Calculated properties

C6Br4S4 in P21/c by PET-MAD-S 1.6+D3(BJ) (machine-learned potential) → volume 21.4 Å³ per atom
TiTa₃Si₂C₆ in P3m1 by MACE-MPA-0 (machine-learned potential) → shear modulus (Hill average) 53.28 GPa, Young's modulus (Hill average) 144.0 GPa, elastic constant C11 265.3 GPa, elastic constant C12 123.3 GPa, elastic constant C13 119.3 GPa, elastic constant C33 212.0 GPa
TiRh₂Al₅ in Cm by r²SCAN → volume 14.8 Å³ per atom
HgSnSeTe in P6₃mc by GLLB-SC → electron effective mass 0.21 electron masses